DFT results

## dhcp Pd (P63/mmc), (10-10) surface, 9.5 Å film
MEAM (force field) results
surface energy: 1.47 J/m²
observed: Pd (fcc, Fm-3m): mean surface energy 2.1 J/m²

## ordered Sc0.6Al0.4N (100) surface (C2/m, #12), thickness t = 4.4 Å
DFT (PBEsol) results
surface energy: 3.47 J/m²

## RuNiGaAl (110) surface (P4mm, #99), thickness t = 8.4 Å
PET-OMat-S (machine-learned potential) results
surface energy: 1.60 J/m²

## ordered Ta0.5Nb0.5C (100) surface (C2/m, #12), thickness t = 4.4 Å
RPBE results
remark: doubtful: it includes the strain energy of another functional's geometry
surface energy: 1.47 J/m²